formula & case & method & ²⁷Al C$_{Q}$ [MHz] & N↑ − N↓ in the atom's Voronoi cell [electrons] \\
\hline
sapphire (Al$_{2}$O$_{3}$) & Si$_{Al}$–Mg$_{Al}$ center, charge +1, spin 1/2, about C1 symmetry, nucleus: Al with 6 O at 1.83 to 1.98 Å, 1.87 Å from the atom with the most spin & PBEsol on HSE06 geometries & -2.56 & -0.004 \\
w-AlN & Hf$_{Al}$–Hf$_{Al}$ center, charge +1, spin 1/2, about Cs symmetry, nucleus: Al with 4 N at 1.86 to 1.90 Å, 3.15 Å from the atom with the most spin, mean of 2 alike & PBEsol on HSE06 geometries & -3.61 & 0.005 \\